Simulation summary

1. Cu2HgSnSe2S2 (Fmm2, orthorhombic): SOGGA energy of mixing from Cu2HgSnSe4 and Cu2HgSnS4 in the I-42m structure 5.795 meV/atom
2. Cu2HgSnSe3S (Cm, monoclinic): DFT (LDA) (remark: doubtful: it includes the strain energy of another functional's geometry) energy of mixing from Cu2HgSnSe4 and Cu2HgSnS4 in the I-42m structure 1.811 meV/atom